## cubic Li$_{3}$Bi [Fm-3m], biaxial ε$_{∥}$ = +1.2%, (001) plane
DFT-PBEsol results
remark: without LO-TO splitting
highest-frequency Γ mode without LO–TO splitting: 323 cm-1

## monoclinic Ta$_{2}$VMn [P2/m]
vdW-DF-cx results
mean density of states in a window of roughly ±0.2 eV centred on E$_{F}$: 0.948 states/eV per atom
mean magnitude of the group velocity on the Fermi surface: 3.876 10⁵ m/s
modulus of rigidity (Hill average): 81.01 GPa
isotropic Young's modulus in the Voigt–Reuss–Hill (VRH) scheme: 216.3 GPa
ν$_{H}$: 0.335
polycrystalline P-wave velocity: 5.007 km/s

## trigonal Sn$_{2}$PtS$_{6}$ [P-3m1]
DFT-PBE results
m$_{e}$*: 0.41 m₀

## hexagonal Nb$_{6}$AlSiC$_{4}$ [P-6m2]
PET-MAD-S 1.6 (machine-learned potential) results
modulus of rigidity (Hill average): 112.3 GPa
isotropic Young's modulus in the Voigt–Reuss–Hill (VRH) scheme: 284.1 GPa
single-crystal elastic constant C11: 316.1 GPa
single-crystal elastic constant C12: 112.2 GPa
single-crystal elastic constant C13: 164.8 GPa
single-crystal elastic constant C33: 302.0 GPa